formula; symmetry; system; method; remark; result
Y₂ZrRh₃; P-3m1, trigonal; Sr-on-Y substitution (Sr(Y)), on 1 of 12 sublattice sites; GGA-PBEsol; -; density of states within about 0.4 eV of the Fermi level 0.596 states/eV per atom
TaAlN₂ (11-20); P3m1, trigonal; 6.2 Å thin film; TASK; -; electron affinity 2.25 eV
W3MoSSe7; Pm; neutral W vacancy (site 2 of 3), 24-atom cell, from the pure elements; rVV10; -; formation energy 4.12 eV
Pt₂AuSn₄; -; (0001) film, film thickness ~9 Å, plane indexed on the ordered lattice; GGA-PBEsol; -; work function 4.02 eV
MgAg₃Zn₃; P6₃/m, hexagonal; -; optPBE-vdW; -; density of states within about 0.4 eV of the Fermi level 0.268 states/eV per atom
Co3Al4; R3m; (11-20) surface, 5.4 Å film; WC; -; "density of states within about 0.2 eV of the Fermi level 0.854 states/eV per atom; spin polarisation near the Fermi level -46.56 %; largest spin moment on one atom 1.538 μB"
In₆NP₂As₃; P1, triclinic; neutral P vacancy (V(P)) (site 2 of 2), relative to the pure elements, supercell of 24 atoms; r²SCAN+D3(BJ); -; formation energy 2.44 eV
Cu₂SiO₃ (110); Cmc2₁, orthorhombic; 4.7 Å thin film; r²SCAN; -; computed band gap 1.32 eV
CoNi₅Ge₂; Pbam, orthorhombic; -; r²SCAN; -; "density of states within about 0.4 eV of the Fermi level 0.545 states/eV per atom; spin polarisation near the Fermi level -29.04 %; largest spin moment on one atom 1.206 μB"
ZnBi₂F₁₂; P-1, triclinic; sheet, 1 layer thick; BEEF-vdW; doubtful: it includes the strain energy of another functional's geometry; formation energy -1.97 eV per atom
Sc4RhCu2Ga; R-3m; (10-10) surface, 5.3 Å film; PET-OMat-S (machine-learned potential); -; surface energy 1.37 J/m²
InAl₅P₂As₄; P3m1, trigonal; -; HSE; -; "computed widest gap near the Fermi level 1.353 eV; computed gap between filled and empty levels 1.353 eV"
Y₂PTe (11-20); P6₃/mmc, hexagonal; 4.1 Å thin film; GGA-PBEsol; -; density of states within about 0.2 eV of the Fermi level 0.507 states/eV per atom
Ba3In2Bi4; C2/m; (010) surface, 9.8 Å film; optPBE-vdW; -; work function 3.53 eV
Ti2V2W3; R-3m; neutral V-on-W antisite (8-fold site), 28-atom cell, from the pure elements; r²SCAN; -; formation energy 0.24 eV
CrSb₃Se₆S₂; C2/m, monoclinic; -; rev-vdW-DF2; -; "density of states within about 0.4 eV of the Fermi level 0.340 states/eV per atom; spin polarisation near the Fermi level -0.36 %; largest spin moment on one atom 2.289 μB; energy of mixing from CrSb3S8 and CrSb3Se8 in the R-3m structure 1.890 meV/atom"
Ga3Al2P3Sb2; Imm2; (100) surface, 4.0 Å film; GGA-PBEsol; -; surface energy 0.60 J/m²
NaAcPo₂; R-3m, rhombohedral; -; optPBE-vdW; doubtful: it includes the strain energy of another functional's geometry; formation energy -1.22 eV per atom
CoPdCuSn; P3m1, trigonal; Ni-on-Co substitution (Ni(Co)), on 1 of 9 sublattice sites; r²SCAN+rVV10; -; density of states within about 0.4 eV of the Fermi level 0.825 states/eV per atom
Ca₅MnP₄ (010); Cm, monoclinic; 6.1 Å thin film; HSE12s; not the ground state; largest spin moment on one atom 4.361 μB
Y₆GeP₂Se₃; P-1, triclinic; neutral Se vacancy (V(Se)) (site 2 of 2), periodic cell with 36 atoms; HSE; -; density of states within about 0.4 eV of the Fermi level 0.258 states/eV per atom
NiAuSn6; R-3; (10-10) surface, 9.2 Å film; r²SCAN; -; "mean distance to the nearest neighbour 2.596 Å; distance between the film's outermost nuclei 8.090 Å; shortest distance between two atoms 2.455 Å"
Y₂ZnGa₃; P3m1, trigonal; -; HISS; -; density of states within about 0.4 eV of the Fermi level 0.374 states/eV per atom
Mg₆AuBi₂; P-62m, hexagonal; -; PET-OMat-S (machine-learned potential); without LO-TO splitting; highest zone-center phonon 264 cm⁻¹